Task: estimate the r2SCAN+U result for cubic CuFe5O8 [F-43m].
Answer: band gap pressure coefficient -4.8 meV/GPa, calculated dE_g/d ln V 0.88 eV, calculated dE_g^dir/d ln V 0.88 eV, d ln μ/d ln V of the magnetic moment μ 0.07 and hydrostatic bulk modulus 183 GPa

Task: estimate the r²SCAN result for orthorhombic MgSe2O5 [Pbcn].
Answer: band gap pressure coefficient -3.2 meV/GPa, calculated dE_g/d ln V 0.20 eV, calculated dE_g^dir/d ln V 0.20 eV and hydrostatic bulk modulus 63.1 GPa

Q: What does r²SCAN give for monoclinic Ca2ScVO6 [P2_1/c]?
A: The band gap pressure coefficient is 7.3 meV/GPa, the calculated dE_g/d ln V is -1.27 eV, the calculated dE_g^dir/d ln V is -1.27 eV and the hydrostatic bulk modulus is 175 GPa.

Q: What does r²SCAN give for Sm2O2(CN2) [P-3m1] (remark: 4f levels left out)?
A: The band gap pressure coefficient is 13.2 meV/GPa, the calculated dE_g/d ln V is -1.63 eV, the calculated dE_g^dir/d ln V is -1.70 eV and the hydrostatic bulk modulus is 123 GPa.